tetragonal Zr₂InAl (space group I4̄m2), (100) facet, 10.4 Å film / BLYP / work function 3.45 eV
monoclinic Sr₂ZnGeN (space group P2₁/m), (010) facet, 9.4 Å film / OFR2 / work function 3.16 eV
AgAl3 (space group Pmmn), (100) surface, 4.4 Å film / PBEsol / work function 4.36 eV
tetragonal BaAl₂Sn₂ (space group P4/nmm), (100) facet, 10.1 Å film / r2SCAN+SOC / work function 3.68 eV
orthorhombic Pt₂Cu (space group Cmcm), (001) facet, 9.7 Å film / rMS-RPBEl / work function 5.27 eV
tetragonal Fe₅Ir (space group P4/mmm), (110) facet, 7.9 Å film / HISS / work function 4.82 eV
tetragonal Ta₄CoAl (space group P4/mcc), (101) facet, 7.8 Å film / HISS / work function 4.37 eV
tetragonal Hf₂In₅ (space group P4/mbm), (100) facet, 5.1 Å film / TASK / work function 4.08 eV
tetragonal AgIn₈ (space group I4/mmm), (100) facet, 19.6 Å film / LDA / work function 4.11 eV
orthorhombic TaNb₃C₂ (space group Pmn2₁), (010) facet, 10.9 Å film / r2SCAN / work function 3.28 eV
La4AsTe3 (space group R-3m), (10-10) surface, 3.8 Å film / HSE06 / work function 3.04 eV
trigonal Au₂Cu₂Sn₃Bi (space group P3m1), (112̄0) facet, 10.7 Å film / LDA / work function 4.47 eV
tetragonal Pt₈In (space group I4/mmm), (100) facet, 16.8 Å film / r2SCAN+SOC / work function 5.15 eV
Bi2Sb2Ga2Te9, Ge substituting for Sb in a sheet, 1 in 4 / r2SCAN / work function 4.97 eV
trigonal Sc₃Rh₂ (space group P3̄m1), (0001) facet, 11.0 Å film / PBEsol / work function 2.84 eV
MoPt₃Pd₃, (0001)-cut slab, about 9 Å thick (on the ordered crystal's own axes), with Ni for the outermost Pd / PBEsol / work function 5.28 eV
hexagonal Ag₃Cu (space group P6̄m2), (112̄0) facet, 7.0 Å film / LDA (remark: doubtful: the cells may differ in a second way, such as a distortion that only some of them made, so their differences needn't come from the stated change) / work function 4.77 eV
rhombohedral RhPt₃Sb₈ (space group R3̄), (0001) facet, 7.4 Å film / PBEsol / work function 4.52 eV
tetragonal CaLa₄N₄ (space group I4/m), (100) facet, 8.2 Å film / PBEsol / work function 2.11 eV
In3Ga2Te3Se2 (space group I4/mmm), (100) surface, 8.3 Å film / LDA / work function 4.76 eV
CrRu5Si4 (space group P4/mmm), (101) surface, 8.5 Å film / LDA (remark: not the ground state) / work function 4.68 eV
Ni2Cu7 (space group P-31m), (10-10) surface, 11.2 Å film / LDA / work function 4.84 eV
rhombohedral Hf₂ZrN₂ (space group R3m), (112̄0) facet, 9.6 Å film / vdW-DF-cx / work function 2.92 eV
cubic LiTaRuSi (space group F4̄3m), (110) facet, 19.1 Å film / HSE06 / work function 3.46 eV
tetragonal Sc₃TiIr₄ (space group P4/mmm), (110) facet, 6.6 Å film / PBEsol / work function 4.31 eV
Ag3InGa3 (space group P63/mmc), (0001) surface, 4.7 Å film / PBEsol / work function 4.40 eV
ErAu4 (space group I4/m), (110) surface, 4.7 Å film / PBEsol / work function 5.11 eV
hexagonal YbZnSn (space group P6₃mc), (101̄0) facet, 11.9 Å film / r2SCAN / work function 4.52 eV
monoclinic Pd₅Au (space group C2/m), (010) facet, 16.6 Å film / HSE12s / work function 4.76 eV
In₂GaV₃C₃Ge₃, 2D slab / r2SCAN (remark: doubtful) / work function 3.98 eV
V3Cu (space group Cmmm), (100) surface, 9.2 Å film / optPBE-vdW / work function 4.00 eV
trigonal Pt₃NiAl₅ (space group P3m1), (112̄0) facet, 4.1 Å film / HSE06 / work function 4.63 eV